transition-state theory on r²SCAN+rVV10 run on unpassivated, adsorbate-free Si(001) surface, 2×1, reaction SiHCl3(g) → SiCl3* + H* (dissociative adsorption; SiCl3 goes to the Ge atom and H to the Si atom) at neighbouring atoms of two dimers in one row (bare Si and bare Ge), 2.36 nm² cell (remark: this method missed its lab check on barriers; the path was followed in a higher electronic state) finished: log₁₀ of the first-order rate constant for reaction from the adsorbed state, in s⁻¹, at 800 °C = 10.2, log₁₀ of the first-order rate constant for reaction from the adsorbed state, in s⁻¹, at 1000 °C = 10.5
transition-state theory on ωB97M-V//r²SCAN+rVV10 run on α-cristobalite SiO2(101) with 4.9 single silanols per nm², reaction O-SiMe2(NMe2)* + N2O → O-SiMe(NMe2)(OMe)* + N2 (oxidant's insertion; following O-H* + SiMe2(NMe2)2 → O-SiMe2(NMe2)* + HNMe2; the grafted Si is bonded to one O of the surface), 1.63 nm² cell (remark: not checked against measurements) finished: log₁₀ of the first-order rate constant for reaction from the adsorbed state, in s⁻¹, at 300 °C = -11.7, log₁₀ of the first-order rate constant for reaction from the adsorbed state, in s⁻¹, at 400 °C = -8.2
transition-state theory on rev-vdW-DF2//r²SCAN+rVV10 run on W(110) with 0.9×10¹⁴ cm⁻² F adsorbed on the terrace, etch step *WF3 + *F → WF4(g) (the W is an adatom, and takes F from the terrace), 1.13 nm² cell (remark: not checked against measurements; the products lie above the transition state) finished: base-10 logarithm of the rate constant over the barrier, in s⁻¹, at 25 °C = -3.4, base-10 logarithm of the rate constant over the barrier, in s⁻¹, at 250 °C = 3.7, base-10 logarithm of the rate constant over the barrier, in s⁻¹, at 600 °C = 7.4
transition-state theory on RPBE//r²SCAN+rVV10 run on slab of Si(110) whose top-layer atoms are each capped with one H, etch step (*Si)(*SiH)2Si(OH) + H2O(g) + NH3(g) → (*Si)(*SiH)Si(OH)2 + *SiH2 + NH3(g) (H2O breaking the Si-Si chain bond, with NH3 as the proton's relay), 1.25 nm² cell (remark: r2SCAN+rVV10 missed its lab check on barriers) finished: base-10 logarithm of the first-order rate constant in s⁻¹ for reaction of the adsorbed reactant at 25 °C = -31.5, base-10 logarithm of the first-order rate constant in s⁻¹ for reaction of the adsorbed reactant at 250 °C = -13.4, base-10 logarithm of the first-order rate constant in s⁻¹ for reaction of the adsorbed reactant at 600 °C = -3.7